DFT results

crystal, space group, method, computed Eg^SOC [eV]
Fe5Pd6Au, Immm, DFT-r2SCAN, 0.00